PBEsol on r²SCAN geometries predicts that a single interstitial Sb atom in a-W₂N (atom relaxed after insertion at the largest voids, unweighted mean over sites) (remark: not checked against measurements; a learned potential made the glass; the glass settled further at some sites) has a formation energy in the Sb-rich limit (bulk Sb reference) of 0.08 eV. r2SCAN predicts that a single interstitial Si atom in a-W₃₆Si₁₄N₅₀ (atom relaxed after insertion at the largest voids, unweighted mean over sites) (remark: not checked against measurements; a learned potential made the glass) has a formation energy in the Si-rich limit (bulk Si reference) of 0.03 eV. r2SCAN gives a single interstitial Sb atom in a-Al₂O₃ (charge -1, Fermi level at the gap centre, ⟨lowest-energy site⟩ averaged over the simulation cells) (remark: not checked against measurements; a learned potential made the glass) a formation energy in the Sb-rich limit (bulk Sb reference) of 4.06 eV and a solution energy relative to a free antimony atom of 1.52 eV. PBEsol on r²SCAN geometries predicts that an Ag substitutional on Hf in hafnium nitride HfN (space group #225) (remark: not checked against measurements) has a heat of solution of silver (references: bulk Ag and bulk Hf) of 4.83 eV. optB86b-vdW on r²SCAN geometries predicts that interstitial Ru in Nb4N3 (space group I4/mmm) (remark: not checked against measurements) has a Ru defect formation energy (reference: elemental bulk Ru) of 5.09 eV. PBE0-D3(BJ) on r²SCAN+rVV10 geometries predicts that one Ne atom in amorphous AlN network (deepest energy well in a single cell, centered 2.34 Å from the closest atom of the undisturbed matrix, with a closest contact of 2.41 Å between Ne and Al) (remark: not checked against measurements; a learned potential made the glass) has a solution energy E_sol (gas-phase reference, negative = bound) of 1.27 eV. optB86b-vdW on r²SCAN geometries predicts that Sn on Ru's site in RuAl (space group Pm-3m) (remark: not checked against measurements; may not be converged with the cell's size) has a heat of solution of tin (references: bulk Sn and bulk Ru) of 1.21 eV. PBEsol on rescaled r²SCAN geometries predicts that H at an interstitial site in intermetallic RhAl (space group #221) (lowest-energy site, H coordinated by 2 Rh, relative to gas-phase H₂) (remark: not checked against measurements) has a dissolution energy neglecting zero-point vibrations of 1.16 eV and a zero-point-corrected dissolution energy (zero-point term from r²SCAN) of 1.21 eV. RPBE on r²SCAN geometries predicts that an extra Ti atom in amorphous Ta4N (relaxed from the largest voids, mean over sites) (remark: not checked against measurements; a learned potential made the glass) has a formation energy in the Ti-rich limit (bulk Ti reference) of -0.18 eV. HSE06 on r²SCAN geometries predicts that a single interstitial Ru atom in a-Al₂SiO₅ (charge -1, Fermi level at the gap centre, ⟨lowest-energy site⟩ averaged over the simulation cells) (remark: not checked against measurements; a learned potential made the glass) has a solution energy relative to a free ruthenium atom of -0.45 eV. rev-vdW-DF2 on r²SCAN+rVV10 geometries gives one H2O molecule in amorphous Ta3N5 (at one cell's lowest site, centred 2.43 Å from the nearest atom of the undisturbed glass, closest contact H to N 1.54 Å) (remark: not checked against measurements; a learned potential made the glass; for the intact gas, which may also react with the glass) a solution energy E_sol (gas-phase reference, negative = bound) of -1.25 eV. PBEsol on r²SCAN geometries predicts that Cu dissolved interstitially in amorphous silicon nitride SiN:H with 20% H (charge +2, Fermi level at the gap centre, ⟨lowest-energy site⟩ averaged over the simulation cells) (remark: not checked against measurements; the glass is a bond-switching model; the glass settled further in some cells; the guest binds to a flaw of the glass in some cells) has a formation energy in the Cu-rich limit (bulk Cu reference) of 3.56 eV and a solution energy relative to a free copper atom of -0.52 eV. PBEsol on rescaled r²SCAN geometries predicts that interstitial N in Pd (space group Fm-3m) (most stable site, N taken from NH3 with release of H2) (remark: the same calculation in r2SCAN missed its lab check on heats of solution; run without spin, though r2SCAN would give the crystal moments) has a dissolution energy neglecting zero-point vibrations of 2.33 eV and a zero-point-corrected dissolution energy (zero-point term from r²SCAN) of 1.90 eV. PBEsol on r²SCAN geometries predicts that an interstitial In atom in fluorinated silicate glass (SiOF) containing 7% F (charge +2, Fermi level at the gap centre, ⟨lowest-energy site⟩ averaged over the simulation cells) (remark: not checked against measurements; the glass is a bond-switching model) has a formation energy in the In-rich limit (bulk In reference) of 3.95 eV and a solution energy relative to a free indium atom of 1.23 eV. r2SCAN predicts that interstitial Ag in WN (space group Pm-3m) (remark: not checked against measurements; it pushes an atom of W off its site) has an Ag defect formation energy (reference: elemental bulk Ag) of 5.14 eV. r2SCAN gives W at an interstitial site in tantalum nitride Ta₄N₃ (space group #139) (alloy with an ordered atomic arrangement) (remark: not checked against measurements) a W defect formation energy (reference: elemental bulk W) of 9.23 eV. PBEsol on r²SCAN geometries predicts that a Ga substitutional on Al in intermetallic Al₃Sc (space group #221) (chemical-potential range limited by precipitation of the pure elements or by vacancies forming spontaneously, without other compounds as competing phases) (remark: not checked against measurements) has a solution energy of Ga under Al-rich conditions, relative to bulk Ga of -0.12 eV and a solution energy of Ga under Sc-rich conditions, relative to bulk Ga of -0.75 eV. PBEsol on r²SCAN geometries predicts that a Ru substitutional on P in molybdenum phosphide MoP (space group #187) (remark: not checked against measurements) has a heat of solution of ruthenium (references: bulk Ru and bulk P) of 4.74 eV. PBEsol on r²SCAN geometries predicts that substitutional Al in W (space group #223) (energetically preferred site among the inequivalent ones) (remark: not checked against measurements) has an Al defect formation energy (reference: elemental bulk Al) of 0.12 eV. PBEsol on r²SCAN geometries gives a single interstitial La atom in a-Ga₂O₃ (charge +3, Fermi level at the gap centre, ⟨lowest-energy site⟩ averaged over the simulation cells) (remark: not checked against measurements; a learned potential made the glass) a formation energy in the La-rich limit (bulk La reference) of -7.16 eV and a solution energy relative to a free lanthanum atom of -11.91 eV. PBEsol on r²SCAN geometries gives Mg on Ni's site in NiSi (space group Pnma) (remark: not checked against measurements) a heat of solution of magnesium (references: bulk Mg and bulk Ni) of 2.88 eV. PBEsol on r²SCAN geometries predicts that an extra Cd atom in hydrogenated amorphous silicon carbonitride (SiCN:H) with 39% H (charge +2, Fermi level at mid-gap, mean over cells' lowest sites) (remark: not checked against measurements; the glass is a bond-switching model; the glass settled further in some cells) has a formation energy in the Cd-rich limit (bulk Cd reference) of 3.30 eV and a solution energy relative to a free cadmium atom of 2.10 eV. r²SCAN+rVV10 on r²SCAN geometries gives an extra Ca atom in hydrogenated amorphous carbon (a-C:H) with 36% H (charge 0, mean over cells' lowest sites) (remark: not checked against measurements; the glass is a bond-switching model; the glass settled further in some cells; charge or spin leaves the guest in some cells; an electronic state is unsure) a formation energy in the Ca-rich limit (bulk Ca reference) of 0.39 eV and a solution energy relative to a free calcium atom of -1.85 eV. PBEsol on r²SCAN geometries predicts that an extra Cu atom in amorphous CaMgSi2O6 (charge -1, Fermi level at mid-gap, mean over cells' lowest sites) (remark: not checked against measurements; a learned potential made the glass) has a formation energy in the Cu-rich limit (bulk Cu reference) of 3.48 eV and a solution energy relative to a free copper atom of -0.59 eV. RPBE on rescaled r²SCAN geometries gives F trapped at a vacancy in Cu (space group Fm-3m) (F next to 12 Cu, including the vacancy's formation, F taken from F2 gas) (remark: not checked against measurements) a dissolution energy neglecting zero-point vibrations of -0.49 eV. HSE06 on r²SCAN geometries predicts that an extra Co atom in amorphous TiO2 (charge +3, Fermi level at mid-gap, mean over cells' lowest sites) (remark: not checked against measurements; a learned potential made the glass) has a solution energy relative to a free cobalt atom of -5.56 eV. HSE06 on r²SCAN geometries gives a single interstitial Ir atom in a-Al₂O₃ (charge +3, Fermi level at the gap centre, ⟨lowest-energy site⟩ averaged over the simulation cells) (remark: not checked against measurements; a learned potential made the glass; the glass settled further in some cells) a solution energy relative to a free iridium atom of -1.49 eV. rev-vdW-DF2 on r²SCAN+rVV10 geometries predicts that one H2 molecule in amorphous Al₂O₃ network (deepest energy well in a single cell, centered 2.56 Å from the closest atom of the undisturbed matrix, with a closest contact of 2.28 Å between H and O) (remark: not checked against measurements; a learned potential made the glass) has a solution energy E_sol (gas-phase reference, negative = bound) of 0.15 eV. PBE0-D3(BJ) on r²SCAN+rVV10 geometries gives one Xe atom in P-doped amorphous SiO2 (PSG) with eight Si atoms for every P atom (simulation cell Si₃₂P₄O₇₄) (deepest energy well in a single cell, centered 3.23 Å from the closest atom of the undisturbed matrix, with a closest contact of 3.30 Å between Xe and O) (remark: not checked against measurements; the glass is a bond-switching model) a solution energy E_sol (gas-phase reference, negative = bound) of -0.31 eV. r2SCAN gives Pt on Si's site in CoSi2 (space group Fm-3m) (rich limits set by the pure elements or spontaneous vacancies, ignoring other compounds) (remark: not checked against measurements) a solution energy of Pt under Co-rich conditions, relative to bulk Pt of 0.36 eV and a solution energy of Pt under Si-rich conditions, relative to bulk Pt of 0.97 eV. r2SCAN gives Mn on Al's site in CuAl2 (space group I4/mcm) (remark: not checked against measurements) a heat of solution of manganese (references: bulk Mn and bulk Al) of 0.10 eV. r2SCAN predicts that a single interstitial Mo atom in a-Nb₂O₅ (charge state q = 0, lowest-energy site per supercell, averaged over supercells) (remark: not checked against measurements; a learned potential made the glass) has a formation energy in the Mo-rich limit (bulk Mo reference) of 0.71 eV and a solution energy relative to a free molybdenum atom of -4.90 eV.